spinel MgRh2O4, neutral missing Rh atom, vs. pure elements, 28 atoms/cell by PET-OMat-S (machine-learned potential) → energy of formation 1.04 eV
Ge3SnSi2N8 in #166 by PET-OMAD-S (machine-learned potential) → enthalpy of formation -0.31 eV/atom
ordered PtS0.5Se1.5 in #10 by r²SCAN (remark: doubtful: the gap is so narrow that the bands may be crossed or inverted) → calculated minimum direct band gap 0.490 eV
WVO4 in Cmmm by DFT-LDA → calculated energy gap 0.00 eV
NbMo2 in P-3m1 by GGA-PBEsol → V/N 16.4 A^3/atom
zinc-blende GaAs (110) surface in #216, 4.0 Å thick film by vdW-DF-C09 → calculated minimum direct band gap 1.848 eV; vs experiment: bulk GaAs (F-43m): band gap = 1.43 eV (bulk)
ordered Sn0.25Ge0.75 (11-20) surface in #156, d_slab = 6.2 Å, hydrogen termination by GGA-PBEsol → γ (relative to bulk and molecular H2) 0.351 J/m2
ordered Sn0.25Ge0.375Si0.375 in #6, neutral missing Ge atom (next to 2 Ge and 2 Si), vs. pure elements, 32 atoms/cell by GGA-PBE (remark: doubtful) → energy of formation 1.15 eV
NbS2Cl2 in #12 by PBE+D3(BJ) → calculated maximum gap around the Fermi energy 1.376 eV, calculated energy gap between occupied and unoccupied states 1.376 eV; vs experiment: band gap = 1.89 eV (single crystal, 298 K, indirect, optical absorption)
Zr2CSn MAX phase in #194, Ge replacing Sn, 25% Ge doping by GGA-PBE → density of electronic states g(E) within roughly 0.4 eV on either side of the Fermi level 0.377 states/eV per atom
NiAg in #187 by GGA-PBE (remark: doubtful) → density of electronic states g(E) within roughly 0.2 eV on either side of the Fermi level 1.050 states/eV per atom, spin polarization near the Fermi level -43.12 %
TaWMo2Se8 in #25, neutral missing Mo atom (site 1 of 2), vs. pure elements, 24 atoms/cell by PBE+D3(BJ) → energy of formation 4.03 eV